[r2SCAN+SOC] ScAs3O9 (Cc), p-type transport (remark: The holes are so heavy that they may hop rather than move in bands, which the calculation assumes): highest power factor over relaxation time (300 K) = 8.4 ×10¹⁰ W/(m K² s), highest power factor over relaxation time (600 K) = 7.4 ×10¹⁰ W/(m K² s), highest power factor over relaxation time (900 K) = 6.5 ×10¹⁰ W/(m K² s)
[r2SCAN meta-GGA] CsPd2F5 (Imma): percent change of axes for 1 percent of volume (a) = 0.63, percent change of axes for 1 percent of volume (b) = 0.06, percent change of axes for 1 percent of volume (c) = 0.31
[r2SCAN+rVV10 and r2SCAN] AgAlGeSe4 (I-4) (remark: signs depend on the cell's orientation): piezoelectric strain coefficient (d14) = -6.1 pC/N, piezoelectric strain coefficient (d15) = -3.4 pC/N, piezoelectric strain coefficient (d31) = 1.4 pC/N, piezoelectric strain coefficient (d36) = -7.4 pC/N
[HSE06+SOC] Li2BaSi (Pmmn), p-type transport: Seebeck coefficient at 900 K (doping 1e+18 per cm³) = 16 μV/K, Seebeck coefficient at 900 K (doping 1e+19 per cm³) = 19 μV/K, Seebeck coefficient at 900 K (doping 1e+20 per cm³) = 51 μV/K, Seebeck coefficient at 900 K (doping 1e+21 per cm³) = 48 μV/K